Crystal  Functional  Remark  Result
non-crystalline SnO2–GeO2 (77 mol% SnO2, 23 mol% GeO2)  r2SCAN+rVV10  a learned potential made the glass  average Born dynamical charge of germanium 3.65 e; average Born dynamical charge of oxygen -2.02 e; average Born dynamical charge of tin 4.14 e
non-crystalline (Ta2O5)0.369(TiO2)0.298(GeO2)0.284(Nb2O5)0.05  r2SCAN+rVV10  a learned potential made the glass  average Born dynamical charge of germanium 4.02 e; average Born dynamical charge of niobium 5.87 e; average Born dynamical charge of oxygen -2.38 e; average Born dynamical charge of tantalum 6.08 e; average Born dynamical charge of titanium 5.05 e
non-crystalline (HfO2)0.45(SiO2)0.28(MgO)0.18(TiO2)0.09  r2SCAN+rVV10  a learned potential made the glass  average Born dynamical charge of hafnium 4.82 e; average Born dynamical charge of magnesium 2.19 e; average Born dynamical charge of oxygen -2.16 e; average Born dynamical charge of silicon 3.49 e; average Born dynamical charge of titanium 4.36 e
amorphous Si82Y18 oxynitride with 39% N  r2SCAN+rVV10  a learned potential made the glass  average Born dynamical charge of nitrogen -2.27 e; average Born dynamical charge of oxygen -1.92 e; average Born dynamical charge of silicon 3.21 e; average Born dynamical charge of yttrium 3.65 e
amorphous Sb19Ge16Se43Te22  r2SCAN+rVV10  a learned potential made the glass  average Born dynamical charge of germanium 2.37 e; average Born dynamical charge of antimony 3.03 e; average Born dynamical charge of selenium -1.82 e; average Born dynamical charge of tellurium -0.87 e
non-crystalline B0.53Mg0.47O0.57N0.46  r2SCAN+rVV10  a learned potential made the glass  average Born dynamical charge of boron 1.92 e; average Born dynamical charge of magnesium 2.03 e; average Born dynamical charge of nitrogen -2.05 e; average Born dynamical charge of oxygen -1.79 e
non-crystalline In2O3–Ga2O3 (64 mol% In2O3, 36 mol% Ga2O3)  r2SCAN+rVV10  a learned potential made the glass  average Born dynamical charge of gallium 2.97 e; average Born dynamical charge of indium 3.26 e; average Born dynamical charge of oxygen -2.10 e
non-crystalline Ge5Si15Se80 (at.%)  r2SCAN+rVV10  a learned potential made the glass  average Born dynamical charge of germanium 2.22 e; average Born dynamical charge of selenium -0.56 e; average Born dynamical charge of silicon 2.22 e